Calculated properties

We ran BEEF-vdW on a neutral Y vacancy defect (Vac_Y) in Y3IrAl3SnGe (space group No. 143) (27-atom cell, μi = μi(pure element)) (remark: doubtful: it includes the strain energy of another functional's geometry) and found that its defect formation energy is 2.86 eV. When a neutral Sc-on-Ga antisite defect (Sc_Ga) in ScZrCu4Ga2 (space group No. 187) (32-atom cell, μi = μi(pure element)) is calculated with MACE-MPA-0 (machine-learned potential), the defect formation energy is 1.27 eV. We ran rVV10 on neutral H in an interstitial position (H_i) in CoTcCl6 (space group No. 162) (24-atom cell, μi = μi(pure element)) (remark: doubtful) and found that its defect formation energy is 0.42 eV. When a neutral S-on-As antisite defect (S_As) (site 1 of 2) in Y8SiAs4S3 (space group No. 166) (32-atom cell, μi = μi(pure element)) is calculated with SOGGA (remark: doubtful: it includes the strain energy of another functional's geometry), the defect formation energy is -0.94 eV. We ran HSE06 on a neutral Hf vacancy defect (Vac_Hf) in ScHfPt6 (space group No. 123) (32-atom cell, μi = μi(pure element)) (remark: doubtful: it includes the strain energy of another functional's geometry) and found that its defect formation energy is 5.99 eV. When a neutral Au vacancy in Co2AuS4 (space group I41/amd) (28-atom cell, from the pure elements) is calculated with SevenNet-l3i5 (machine-learned potential), the defect formation energy is 1.14 eV. We ran GAM on a neutral Zn vacancy in YRh2Zn3 (space group P6/mmm) (36-atom cell, from the pure elements) (remark: doubtful: it includes the strain energy of another functional's geometry) and found that its defect formation energy is 1.78 eV. When a neutral Au vacancy (next to 6 In and 3 Sc) in ScAuIn (space group P-62m) (27-atom cell, from the pure elements) is calculated with PBEsol, the defect formation energy is 1.05 eV. We ran PBEsol on a neutral Y-on-Al antisite defect (Y_Al) (next to 10 Al) in YRuAl11 (space group No. 2) (26-atom cell, μi = μi(pure element)) and found that its defect formation energy is 0.59 eV. We ran HSE06 on a neutral S vacancy (next to 2 Cd, 1 Mg and 1 Zn) in MgCdZnS3 (space group Cm) (36-atom cell, from the pure elements) (remark: doubtful: it includes the strain energy of another functional's geometry) and found that its defect formation energy is 3.16 eV. When a neutral Al vacancy (14-fold site) in MnCu3Al4 (space group P4/mmm) (32-atom cell, from the pure elements) is calculated with TM (remark: doubtful: it includes the strain energy of another functional's geometry), the defect formation energy is 1.94 eV. We ran MS-PBEl on neutral H in an interstitial position (H_i) in IrPdSi (space group No. 216) (48-atom cell, μi = μi(pure element)) (remark: doubtful: it includes the strain energy of another functional's geometry) and found that its defect formation energy is 0.65 eV. When neutral C in an interstitial position (C_i) in Sc2As (space group No. 189) (27-atom cell, Sc-rich growth conditions) is calculated with GAM (remark: doubtful: it includes the strain energy of another functional's geometry), the defect formation energy is 1.65 eV. We ran PET-OMAD-S (machine-learned potential) on a neutral Sn vacancy (site 3 of 3) in La4PdSn3 (space group Pmm2) (32-atom cell, from the pure elements) and found that its defect formation energy is 2.04 eV. When neutral H in an interstitial position (H_i) in CoCN2 (space group No. 194) (32-atom cell, μi = μi(pure element)) is calculated with r²SCAN+rVV10 (remark: doubtful: it includes the strain energy of another functional's geometry), the defect formation energy is -0.93 eV. When a neutral S vacancy defect (Vac_S) (site 3 of 3) in GaS (space group No. 12) (36-atom cell, S-rich growth conditions) is calculated with rVV10, the defect formation energy is 2.71 eV.